TlKSiTe$_2$S [C2/m, no. 12] / r²SCAN+rVV10 / volume 32.5 Å³ per atom